With DFT-PBE, we obtain for the Pd-Ag-Cu-Sn compound Pd3AgCu2Sn2 (Pm, no. 6) (+1.6% (001) biaxial strain) a strain normal to the (001) plane of -1.755 %.
With WC, we obtain for hexagonal sodium antimonide (P6_3/mmc, no. 194) (-1.5% (0001) biaxial strain) a hole mass (harmonic mean over directions) of 0.206 m_e, an energy relative to the unstrained cell of 2.447 meV/atom and a mean in-plane stress, positive in tension of -0.907 GPa.
With DFT-PBE, we obtain for ordered Si0.5Ge0.5 (Cm, no. 8) a lattice constant a of 17.26 Å, a lattice constant b of 3.965 Å, a lattice constant c of 7.923 Å, a density of 3.802 g/cm³, a mean distance to the nearest neighbour of 2.405 Å and a β of the conventional cell of 103.3 °.
Calculations on MgCu2-type ZrZn2 (pressurized to 5 GPa) with DFT-PBEsol (remark: without LO-TO splitting) yield a highest zone-center phonon of 296 cm⁻¹.